Computed values

α-In2Se3 vdW bilayer stacked AbBcA BaCcB with fourfold coordination in the two outer cation planes, P⊥ = 4 GPa, sites bottom → top, anions uppercase by HSE06 on r2SCAN+rVV10 geometries (remark: not checked against measurements; a layer's own planes slip at some shifts, so it may keep its form only by symmetry) → ⟨φ⟩_top − ⟨φ⟩_bottom (layer averages of the electrostatic potential at the atoms) 37.0 mV